Within r2SCAN+rVV10 with HSE06 band edges, the P63/mmc MoS2 (0001)/Cmc21 Si2N2O (100) heterojunction is found to have a VBO (film relative to the substrate) of 2.32 eV and a CBO (film relative to the substrate) of -2.89 eV.
Within r2SCAN+rVV10 with dielectric-dependent hybrid r2SCAN band edges, I-42d MgGeP2(001) on I-42d ZnGeAs2(100) (remark: not checked against measurements) is found to have a VBO (film relative to the substrate) of -0.77 eV and a CBO (film relative to the substrate) of 0.52 eV.
the P-4m2 AlGaAs2 (001) [zincblende (100)]/Cmc21 SrBi2Ta2O9 (100) heterojunction was studied in r2SCAN+rVV10 with HSE06 band edges (remark: this method missed its lab check), where its VBO (film relative to the substrate) equals 2.87 eV and its CBO (film relative to the substrate) equals 0.87 eV.
the Pnnm FeSe2 (101)/P4/nmm CaHI (001) heterojunction was studied in r2SCAN+rVV10 with HSE06 band edges, where its VBO (film relative to the substrate) equals 1.56 eV and its CBO (film relative to the substrate) equals -0.80 eV.
the F-43m BAs (111)B/P-31m InSiTe3 (0001) heterojunction was studied in r2SCAN+rVV10 with HSE06 band edges (remark: this method missed its lab check), where its VBO (film relative to the substrate) equals 0.14 eV.
Within r2SCAN+rVV10 with HSE06 band edges, the R-3m Bi2Te3 (0001)/Cmc21 Ag5SbS4 (010) heterojunction is found to have a VBO (film relative to the substrate) of 0.69 eV and a CBO (film relative to the substrate) of -0.70 eV.
the Pm-3m RbHgF3 (100)/R-3m CuRhO2 (10-14) heterojunction was studied in r2SCAN+rVV10 with HSE06 band edges, where its VBO (film relative to the substrate) equals -0.58 eV and its CBO (film relative to the substrate) equals -0.62 eV.
the R3m GeTe (11-20)/P-3m1 ZrSe2 (0001) heterojunction was studied in r2SCAN+rVV10 with HSE06 band edges (remark: this method missed its lab check), where its VBO (film relative to the substrate) equals 0.67 eV.
Within r2SCAN+rVV10 with HSE06 band edges, P4mm BaTiO3(100) on Pm-3m SrTiO3(100) is found to have a VBO (film relative to the substrate) of 0.12 eV and a CBO (film relative to the substrate) of 0.07 eV. In the lab, the interface of SrTiO3 with BaTiO3 shows a valence band offset of 0 eV (in size).
Within r2SCAN+rVV10 with HSE06 band edges, the P-3m1 BaMg2Bi2 (0001)/P-1 Mg2V2O7 (001) heterojunction (remark: this method missed its lab check) is found to have a VBO (film relative to the substrate) of 4.23 eV and a CBO (film relative to the substrate) of 0.50 eV.
Within r2SCAN+rVV10 with HSE06 band edges, I-42d CuBS2(101) on P3221 SiO2(10-10) is found to have a VBO (film relative to the substrate) of 3.70 eV and a CBO (film relative to the substrate) of -1.43 eV.
the P3221 SiO2 (10-10)/Pnnm FeP2 (010) heterojunction was studied in r2SCAN+rVV10 with HSE06 band edges, where its VBO (film relative to the substrate) equals -2.70 eV and its CBO (film relative to the substrate) equals 3.63 eV.
Within r2SCAN+rVV10 with HSE06 band edges, the Cmc21 HfGeTe4 (010)/R-3m Ge4As2Te7 (0001) heterojunction is found to have a VBO (film relative to the substrate) of -0.17 eV and a CBO (film relative to the substrate) of 0.33 eV.
Within r2SCAN+rVV10 with HSE06 band edges, the Pnma SrCaGe (001)/P3221 SiO2 (10-10) heterojunction is found to have a VBO (film relative to the substrate) of 5.75 eV and a CBO (film relative to the substrate) of -1.27 eV.
the I41/a NbO2 (100)/Pnnm FeSe2 (001) heterojunction was studied in r2SCAN+rVV10 with HSE06 band edges, where its VBO (film relative to the substrate) equals -0.02 eV and its CBO (film relative to the substrate) equals -0.06 eV.
the Pnma SrIn2O4 (001)/Cmcm CaPtO3 (001) heterojunction was studied in r2SCAN+rVV10 with HSE06 band edges, where its VBO (film relative to the substrate) equals -1.28 eV and its CBO (film relative to the substrate) equals -0.89 eV.
Within r2SCAN+rVV10 with HSE06 band edges, the Fm-3m PbSe (110)/Pnma LaYO3 (001) heterojunction is found to have a VBO (film relative to the substrate) of 1.92 eV and a CBO (film relative to the substrate) of -4.22 eV.
Within r2SCAN+rVV10 with HSE06 band edges, the Pm-3m RbCaF3 (100)/I23 Bi12GeO20 (100) heterojunction is found to have a VBO (film relative to the substrate) of -2.43 eV and a CBO (film relative to the substrate) of 3.07 eV.
the Pnnm FeSe2 (101)/P31c Ge3N4 (10-10) heterojunction was studied in r2SCAN+rVV10 with HSE06 band edges, where its VBO (film relative to the substrate) equals 0.18 eV and its CBO (film relative to the substrate) equals -2.09 eV.
the R-3m Ge4As2Te7 (0001)/Cmcm BaPdS2 (110) heterojunction was studied in r2SCAN+rVV10 with HSE06 band edges, where its VBO (film relative to the substrate) equals 0.51 eV and its CBO (film relative to the substrate) equals -0.57 eV.
Within r2SCAN+rVV10, the I-42d ZnSiAs2 (101)/I-42d AgGaS2 (101) heterojunction (remark: this method missed its lab check) is found to have a VBO (film relative to the substrate) of 0.48 eV and a CBO (film relative to the substrate) of 0.23 eV.
Within r2SCAN+rVV10 with HSE06 band edges, the C2/m BiSe2 (100)/F-43m InAs (110) heterojunction is found to have a VBO (film relative to the substrate) of 0.01 eV and a CBO (film relative to the substrate) of 0.44 eV.
the P63/mmc MoS2 (0001)/R3m Sb2TeSe2 (0001) heterojunction was studied in r2SCAN+rVV10 with HSE06 band edges (remark: this method missed its lab check), where its VBO (film relative to the substrate) equals -0.38 eV and its CBO (film relative to the substrate) equals 0.73 eV.
F-43m BeTe(100) on I4mm Pb2ZrTiO6(110) [perovskite (100)] was studied in r2SCAN+rVV10 with HSE06 band edges, where its VBO (film relative to the substrate) equals 1.98 eV and its CBO (film relative to the substrate) equals 1.25 eV.
Within r2SCAN+rVV10 with HSE06 band edges, the Cmce P (010)/Im-3 IrSb3 (110) heterojunction is found to have a VBO (film relative to the substrate) of -0.17 eV and a CBO (film relative to the substrate) of -0.47 eV.
Within r2SCAN+rVV10 with HSE06 band edges, the Fm-3m PbSe (100)/P43212 Y2Ge2O7 (001) heterojunction is found to have a VBO (film relative to the substrate) of 3.26 eV and a CBO (film relative to the substrate) of -2.42 eV.
Within r2SCAN+rVV10 with HSE06 band edges, F-43m InAs(110) on P63/mmc Na3P(0001) (remark: this method missed its lab check) is found to have a VBO (film relative to the substrate) of 0.14 eV.
the Fm-3m CrN (100)/R-3m Cs2O (10-14) heterojunction was studied in r2SCAN+rVV10 with HSE06 band edges (remark: this method missed its lab check), where its VBO (film relative to the substrate) equals 1.29 eV and its CBO (film relative to the substrate) equals 0.62 eV.
Within r2SCAN+rVV10, the I-42d CuAlSe2 (101)/I-42d ZnSnP2 (101) heterojunction, lattice match 2 (remark: this method missed its lab check) is found to have a VBO (film relative to the substrate) of -0.14 eV and a CBO (film relative to the substrate) of 0.09 eV.
the I4mm Pb2ZrTiO6 (110) [perovskite (100)]/P-4m2 InGaP2 (001) [zincblende (100)] heterojunction was studied in r2SCAN+rVV10 with HSE06 band edges, where its VBO (film relative to the substrate) equals -1.84 eV and its CBO (film relative to the substrate) equals -0.51 eV.
the R-3m Bi2Te3 (0001)/P-421m BaTe3 (100) heterojunction was studied in r2SCAN+rVV10 with HSE06 band edges, where its VBO (film relative to the substrate) equals 0.12 eV and its CBO (film relative to the substrate) equals -1.17 eV.
the P21/c Ba2Bi2O5 (100)/F-43m BeSe (111)A heterojunction was studied in r2SCAN+rVV10 with HSE06 band edges, where its VBO (film relative to the substrate) equals -1.09 eV and its CBO (film relative to the substrate) equals -1.73 eV.